Calculated properties

The band of the Si-O stretch of OH bonded to Si (mixed with the motion of the slab's own bonds; one mode per cell) at the reacting site before the step O-HfCl3* + H → O-HfCl2* + HCl (earlier: HfCl4 binds at O-H and loses Cl as HCl) on α-cristobalite SiO2(101) with 4.9 single silanols per nm² (1.6 nm² cell) was studied in PBEsol, where its bond length averaged over the stretching bonds equals 1.643 Å.